HSE06 on r2SCAN+rVV10 geometries run on Pca2_1 ZrO₂ (011) slab in vacuum (8 cation layers), polar axis c, with 1 × (O²⁻ added on the positive face and O²⁻ taken off on the negative face) per 38 Å² cell (remark: not checked against measurements; it may have no barrier to the lower form; only metastable; the k-mesh can miss a band edge) finished: Eea relative to the bulk conduction-band edge (positively polarised face) = 2.44 eV, electron affinity from the bulk CBM at the negative polar surface = 0.85 eV
r2SCAN+rVV10 run on Pca2_1 Hf₀.₅Zr₀.₅O₂ (101) slab in vacuum (8 cation layers), polar axis c, Hf and Zr in alternate planes, with 1 × (F⁻ added on the positive face and O replaced by F on the negative face) per 37 Å² cell (remark: not checked against measurements; the k-mesh can miss a band edge) finished: Eea relative to the bulk conduction-band edge (positively polarised face) = 2.53 eV, electron affinity from the bulk CBM at the negative polar surface = 3.04 eV
r2SCAN+rVV10 run on Pca2_1 HfO₂ (011) slab in vacuum (8 cation layers), polar axis c, with 2 H2O taken up on each face per 37 Å² cell (remark: not checked against measurements; sensitive to the arrangement of H; the k-mesh can miss a band edge) finished: Eea relative to the bulk conduction-band edge (positively polarised face) = -0.32 eV, electron affinity from the bulk CBM at the negative polar surface = 2.12 eV